Sr2NiPtO6 [Cm] was studied in r2SCAN+U, where its theoretical band gap with SOC equals 0.06 eV.